We ran RPBE//r2SCAN+rVV10 on the reaction C5HF6O2* + H2 → Hhfac + H* at a full inhibitor layer of hexafluoroacetylacetone (enol) (bound by Hhfac → C5HO2F6* + ½ H2; 2.8 per nm²) on bare TiN(100) (1.78 nm² cell) (remark: r2SCAN+rVV10 missed its lab check on layers' densities and losses; a higher saddle may lie on the way; an unconfirmed saddle; its electronic state is in doubt) and found that its Ea from the adsorbed state is 1.46 eV and its apparent activation energy relative to the separated reactants is 1.62 eV.

We ran rev-vdW-DF2//r2SCAN+rVV10 on the reaction MoO2Cl2 → MoO2Cl* + Cl* at a full inhibitor layer of hexanethiol (bound by HexSH → C6H13S* + ½ H2; 5.9 per nm²), less one molecule per cell, on Mo(110) (clean surface) (slab cell with a surface area of 1.54 nm²) (remark: not checked against measurements; the inhibitors move aside, over an unknown barrier; the reference layer relaxed to a lower form; the top may be a constrained point on the way into the layer) and found that its apparent activation energy relative to the separated reactants is 0.00 eV.